Mg$_2$FeF$_6$ (P4$_2$/mnm) / r²SCAN+U, Reuss's bound at 300 K / Reuss bound on the bulk modulus at T = 300 K calculated with r²SCAN+U 101.6 GPa
BaLa$_8$CoSi$_6$O$_{26}$ (P3) / r²SCAN+U, Reuss's bound at 300 K / Reuss bound on the bulk modulus at T = 300 K calculated with r²SCAN+U 116.7 GPa